- GaAl₂Sb₃ (space group P3m1), (112̄0)-oriented surface, 4.3 Å thin film: SCAN (remark: doubtful: it includes the strain energy of another functional's geometry) surface formation energy 0.54 J m⁻²
- trigonal Te, (0001)-oriented surface, 15.9 Å thin film: PBEsol+SOC workfunction 4.80 eV [experiment: Te (A8, P3121): work function 4.76 eV (photoelectric)]
- LaIrSi₃ (space group I4mm): GGA-PBEsol E_form -0.92 eV atom⁻¹
- monoclinic wolframite ScNbO₄, (001)-oriented surface, 5.1 Å thin film: GGA-PBE (remark: doubtful: it includes the strain energy of another functional's geometry) surface formation energy 0.99 J m⁻²
- Al₂GaP₂As (space group P3m1), (112̄0)-oriented surface, 5.9 Å thin film: PBEsol+D3(BJ) (remark: doubtful: it includes the strain energy of another functional's geometry) surface formation energy 1.22 J m⁻²
- In₄Sb₃P (space group P4̄3m): GGA-PBE D_calc 5.309 g cm⁻³, ⟨dNN⟩ 2.719 Å, unit-cell parameter a 6.444 Å, average distance from Sb to its 4 nearest neighbors 2.842 Å
- WMoTe₄ (space group Pm), Sb at the Te position (SbTe) (site 4 of 8), substituted fraction x = 1/16: PBE+D3(BJ) substitution energy 0.62 eV
- GeSiO₄ (space group P2₁2₁2), (010)-oriented surface, 4.7 Å thin film: PET-OMat-S (machine-learned potential) surface formation energy 0.40 J m⁻²
- Bi₃SbTe₆ (space group Pm), sheet, 1 layer thick: LDA (remark: doubtful: it includes the strain energy of another functional's geometry) E_form -0.11 eV atom⁻¹
- LaYAl₂O₆ (space group R32): revPBE (remark: doubtful) hole effective mass (harmonic mean over directions) 1.015 m_e
- wurtzite ZnS (space group P63mc), neutral H interstitial, under -0.5% of biaxial strain in the (0001) plane, 36-atom cell: RPBE (remark: doubtful) total magnetic moment per cell 1 μ_B
- Mg2Y3Lu (space group C2): GGA-PBE mean atomic volume 29.3 Å³/atom